First-principles data

We ran PET-OMat-S (machine-learned potential) on ZnHgCdTe₃ [Imm2] and found that its compression modulus is 36 GPa.

We ran PBEsol on the (110) face of Al₄Co₃ [C2/m] (10.9 Å thick film) and found that its avg. NN distance r_NN is 2.323 Å, its distance between the top and bottom atomic planes of the slab is 8.883 Å and its shortest interatomic distance d_min is 2.205 Å.

When the (11-20) surface of TaNbCP [P-6m2] (8.1 Å film) is calculated with LDA, the work function φ is 4.72 eV.

When a neutral Zn-on-Mg antisite in Mg2ZnO3 [P-3m1] (24-atom cell) is calculated with PBEsol, the average outward displacement of the defect's nearest neighbors is 0.024 Å and the maximum host-atom displacement Δr_max is 0.028 Å.